Calculations on Rb<sub>2</sub>GeS<sub>3</sub> (C2/m) with GGA-PBE yield a min. S–1NN distance of 2.187 Å and a maximum distance from S to its first-shell neighbors of 2.321 Å.
With GGA-PBEsol, we obtain for intermetallic MgZrRuIn (P4mm) (remark: without LO-TO splitting) an ω<sub>max</sub>(Γ) of 299 cm⁻¹.
With DFT-LDA, we obtain for MoSeTe (P-3m1) a theoretical E<sub>g</sub>^dir of 1.318 eV.
Calculations on Cd<sub>6</sub>S<sub>3</sub>Se<sub>2</sub>Te (Cm) (uniaxial strain ∥ [001]: -1%) with GGA-PBEsol yield an atomic volume of 27.3 Å3/atom.
With DFT-LDA, we obtain for BiSbS<sub>2</sub> (P3m1) an atomic volume of 24.8 Å3/atom.
With GGA-PBE, we obtain for the hafnium tungsten oxide HfWO<sub>2</sub> (P-6) a DOS within ~0.4 eV of E<sub>F</sub> of 0.560 states/eV per atom.
Calculations on intermetallic NiAg (R-3m) with EAM (force field) yield a c<sub>44</sub> of 33.41 GPa, a ν<sub>H</sub> of 0.367, a polycrystalline P-wave velocity of 4.309 km s⁻¹, a polycrystalline transverse sound velocity of 1.974 km s⁻¹ and a Debye temperature from elastic wave velocities of 271.2 K.
With GGA-PBEsol, we obtain for LiTaO3 (Cmcm) an energy relative to the R3c phase of 190.7 meV per atom.
With DFT-LDA, we obtain for V<sub>2</sub>SbTe (P-6m2) (lattice parameters set to Cr<sub>2</sub>SbTe values) a net spin moment of 0.76 μB/atom.
Calculations on Cd<sub>4</sub>SSe<sub>2</sub>Te (Pm) with GGA-PBE yield a wavenumber of the lowest-lying optical phonon at the Brillouin zone centre (negative if imaginary) of 27.09 cm⁻¹.
Calculations on Ag (C2/m) (biaxially strained by -2.4% in the (001) plane) with DFT-LDA yield a DOS within ~0.2 eV of E<sub>F</sub> of 0.253 states/eV per atom, a mean magnitude of the group velocity on the Fermi surface of 14.53 10⁵ m/s, an E(ε) − E(0) of 7.507 meV per atom and an average in-plane stress (tensile positive) of -3.227 GPa.
With r²SCAN+rVV10, we obtain for Pb2ZrTiO6 (Pmm2) (+2.4% biaxial strain in the (010) plane, other dimensions held) (remark: doubtful) a harmonic average of the effective mass of holes over crystal directions of 0.631 m_e.